DFT-LDA run on tetragonal HfVTa4Si4 [P4/m] finished: DOS near E_F (about ±0.4 eV) = 0.547 states/eV per atom